Calculated properties

| formula | space group | functional | remark | energy of formation [eV/atom] |
|---|---|---|---|---|
| BaLa2Zn2 | Cmmm | PET-OMat-S (machine-learned potential) | - | -0.14 |
| BaZnGe | P6_3/mmc | OFR2 | doubtful: it includes the strain energy of another functional's geometry | -0.56 |
| Rb2LuInI6 | Fm-3m | DFT (PBEsol) | - | -1.35 |
| ordered SnS0.5Se1.5 | C2 | r²SCAN+D3(BJ)-ATM | - | -0.41 |
| Ta3Pt | Pm-3n | MS0 | - | -0.49 |
| InGa2Al3As6 | P3m1 | PET-OMat-S (machine-learned potential) | - | -0.37 |
| Ti2CSn | R-3m | r²SCAN+SOC | - | -0.79 |
| ScGa2 | Cmcm | optB86b-vdW | doubtful: it includes the strain energy of another functional's geometry | -0.47 |